1. NiThI (P$\bar{3}$m1, trigonal): r²SCAN+rVV10 formation energy -0.9 eV per atom
2. Li$_{4}$SrAs$_{2}$ (R$\bar{3}$m, rhombohedral): r²SCAN+rVV10 formation energy -1.0 eV per atom